crystal	space group	case	theory	remark	surface energy [J/m2]
Ag3BiTe4	C2/m	(201) surface	r2SCAN+rVV10	-	0.37
CuN2Zr4 (0 2 3)	Cmcm	-	r2SCAN	-	1.99
Sn4Ti5 (10-12)	P6_3/mcm	-	r2SCAN	-	1.24
Zn3SeS2	Imm2	(100) surface	r2SCAN	-	0.49
LuO3Y (10-12)	P6_3/mmc	-	r2SCAN	-	1.38
LiSScSe (10-13)	P3m1	-	r2SCAN+rVV10	-	0.64
CuS8Zr4 (1 0 0)	F-43m	-	r2SCAN	-	0.49
Ga2Ta (1 3 1)	Cmcm	-	r2SCAN	-	1.64
Al3La2Pd4 (0 0 1)	C2/m	-	r2SCAN	perhaps lowered by a distortion	0.74
Ge2SeTe2 (0 1 0)	Cmc2_1	-	r2SCAN+rVV10	-	0.36
Sr2CuTeO6	I4/m	(101) surface	r2SCAN	-	1.02
HgS2O7	P21/c	(12-1) surface	r2SCAN	-	0.21
Cu3Ga2Pd3 (1 1 2)	P-4m2	-	r2SCAN	-	1.33
SrHf3N4	R-3m	(0001) surface, another cut	r2SCAN	-	1.83
Heusler Co2FeGe	Fm-3m	(111) surface	r2SCAN+rVV10	-	2.70
CuGa3Hf3 (1 3 0)	Cmcm	-	r2SCAN	-	1.85
Zr3TiN4	R-3m	(01-15) surface	r2SCAN	-	1.89
PtTe (2 0 1)	P4_2/m	-	r2SCAN+rVV10	-	0.99
Na2PbIn2O6	C2/m	(001) surface	r2SCAN	-	0.56
orthorhombic-II HfO2 (1 0 2)	-	-	r2SCAN	-	1.49
AlW2 (1 1 0)	P4_2/mnm	-	r2SCAN	-	2.69
Sb3Te2Se2	C2/m	(100) surface	r2SCAN+rVV10	-	0.27
HgCdPCl	Pmma	(001) surface	r2SCAN+rVV10	-	0.21
GaCrO3	C2/c	(100) surface	r2SCAN	-	1.26